Calculated properties

ScTaB4 (P6/mmm, No. 191) was studied in r²SCAN, where its resistivity ρ at 300 K equals 7.5 μΩ cm.
montroydite (mercury(II) oxide) ((001) biaxial strain, ε_∥ = +2%, ε_⊥ = 0) was studied in rVV10, where its avg. in-plane stress (+ = tension) equals 2.202 GPa.
In the lab, unstrained CdTe (cubic, F-43m) shows a band gap of 1.45 eV. Within GLLB-SC, sphalerite-type cadmium telluride (biaxial ε_∥ = +2%, (111) plane) is found to have a computed min. direct gap of 1.108 eV.
HgIn4Sb4Se (R3m) (on the lattice of HgIn4As4Se) was studied in HSE06, where its computed band gap equals 0.39 eV.
CoRh3O8 (R-3m, No. 166) was studied in r2SCAN+D3(BJ), where its average volume per atom equals 11.0 Å³/atom.
Within r2SCAN+rVV10, CuC2N2S2 (C2/m, No. 12) is found to have a min. optical phonon freq. at Γ (imag. as negative) of -88.11 cm^-1.
Rb4Sn3GeSb2Bi2 (Cm, No. 8) was studied in HSE06, where its formation energy per atom equals -0.30 eV/atom.
TiNi2P2 (I4/mmm, No. 139) was studied in r²SCAN, where its crystal density equals 6.217 g/cm^3, its avg. NN distance r_NN equals 2.295 Å, its length of lattice vector a equals 3.590 Å, its unit-cell edge length c equals 9.416 Å and its average distance from the Ti site to its 16 nearest neighbors equals 2.859 Å.
Ga7As4Sb3 (R3m, No. 160) was studied in MACE-MPA-0 (machine-learned potential), where its average volume per atom equals 26.3 Å³/atom.
KAuS2 (Pmmm, No. 47) was studied in TPSS, where its formation energy per atom equals -0.53 eV/atom.
Within LDA, Sc2Pb (P63/mmc) is found to have a density of states within about 0.4 eV of the Fermi energy of 1.352 states/eV per atom.
Within MACE-MPA-0 (machine-learned potential), LaNi2Si (R-3m, No. 166) is found to have a min. optical phonon freq. at Γ (imag. as negative) of 70.14 cm^-1.